Simulation summary

Q: What does LAK give for orthorhombic CoPtNi2Si4 (Fmm2, orthorhombic) (ordered I4mm structure with 100% unlike-atom pairs)?
A: The D(E) averaged from about 0.4 eV below to about 0.4 eV above EF is 0.336 states/eV per atom.

Q: What does evGW@r2SCAN give for orthorhombic Li9BiSb2 (Immm, orthorhombic) (-0.75% biaxial strain parallel to (001))?
A: The calculated direct band gap is 1.394 eV.

Task: estimate the DFT (r2SCAN) result for BaSc2Te4O12 (P-1) (-3.6% uniaxial strain along [100]).
Answer: lattice constant a 5.439 Å, length of lattice vector b 7.317 Å, unit-cell edge length c 8.117 Å, crystal density 4.795 g/cm³, nearest-neighbor distance averaged over all atoms 1.928 Å and smallest first-neighbour distance of scandium 2.060 Å

Q: What does DFT-LDA give for tetragonal TaCu (P4/nmm, tetragonal)?
A: The D(E) averaged from about 0.2 eV below to about 0.2 eV above EF is 0.770 states/eV per atom and the average Fermi velocity is 4.515 10⁵ m/s.

Task: estimate the DFT (r2SCAN) result for Sr2CuSO6 (I4/m).
Answer: average volume per atom 11.0 Å³ per atom

Task: estimate the HSEsol result for tetragonal FeNi5 (P4/mmm, tetragonal) (+2% biaxial strain parallel to (001)).
Answer: calculated electronic band gap 0.00 eV

Task: estimate the hybrid DFT (HSE06) result for rhombohedral Mg2YAsO6 (R3, rhombohedral) (ordered R3 structure with 54% unlike-atom pairs).
Answer: average volume per atom 10.5 Å³ per atom

Task: estimate the hybrid DFT (HSE06) result for L10 VRh (at 9 gigapascals).
Answer: calculated electronic band gap 0.00 eV